Ti substituting for V in Ca3V2O8 (C2/m) (1 in 8) was studied in HSE, where its lattice parameter along the a axis equals 10.20 angstrom, its b lattice parameter equals 5.518 angstrom, its unit cell dimension c equals 6.697 angstrom, its average bond length at the dopant site (4 nearest neighbors) equals 1.812 angstrom and its ΔV/V (per-atom volumes) equals 2.375 %.
La2MnPt3As4 (P-4m2, tetragonal) was studied in GGA-PBEsol (remark: not the ground state), where its lattice parameter along the a axis equals 4.388 angstrom and its unit cell dimension c equals 9.956 angstrom.
The point defect Se_O (site 2 of 3) in orthorhombic barium metasilicate (1/24 substitution) was studied in HSE, where its lattice parameter along the a axis equals 4.650 angstrom, its b lattice parameter equals 5.769 angstrom, its unit cell dimension c equals 12.72 angstrom, its ⟨dNN⟩ at the dopant site equals 2.198 angstrom and its ΔV/V (per-atom volumes) equals 5.410 %.
The point defect Sn_Sb (4-fold site) in La2IrNi4Sb3 (P-4m2, tetragonal) (16.7% Sn-doped) was studied in r²SCAN, where its lattice parameter along the a axis equals 4.320 angstrom, its unit cell dimension c equals 10.31 angstrom, its average bond length at the dopant site (4 nearest neighbors) equals 2.548 angstrom and its ΔV/V (per-atom volumes) equals -0.029 %.